Simulation summary

MS1 predicts that Bi₂ScAlO₆ (R3) has a CBM effective mass of 0.54 m_0. DFT-r2SCAN gives PbMg₃SeTe₃ (Pmm2) a CBM effective mass of 0.48 m_0. r²SCAN+D3(BJ) gives BaBi₂O₆ (P3̄1m) a CBM effective mass of 0.46 m_0. DFT-r2SCAN predicts that Ge₂Bi₂STe₄ (R3m) has a CBM effective mass of 0.23 m_0. TM predicts that Al3GaP2Sb2 (Pm) (remark: doubtful) has a CBM effective mass of 0.39 m_0. N12 gives NaRbTe (P-62m) a CBM effective mass of 0.19 m_0. DFT-r2SCAN gives RuAuF6 (R-3) (remark: not the ground state) a CBM effective mass of 2.70 m_0. DFT-HSE06 predicts that Ba₄SbCl₅ (Immm) has a CBM effective mass of 0.47 m_0. BLYP predicts that AlNbO₄ (F4̄3m) has a CBM effective mass of 2.71 m_0. DFT-r2SCAN predicts that Ba2Mg2P2O (P63/mmc) has a CBM effective mass of 0.38 m_0. DFT-r2SCAN gives CaVZnF₆ (P312) a CBM effective mass of 0.59 m_0. TASK gives GeSb₄STe₆ (P3̄m1) a CBM effective mass of 0.14 m_0. vdW-DF3-opt1 gives BaSiF₆ (R3̄) a CBM effective mass of 0.54 m_0. DFT-PBEsol predicts that AsB₃O₆ (C2) has a CBM effective mass of 1.38 m_0. AK13 predicts that MgGaAlS₂Te₂ (P1) has a CBM effective mass of 0.75 m_0. DFT-PBEsol gives Zn₄SnGeO₈ (F4̄3m) a CBM effective mass of 0.20 m_0.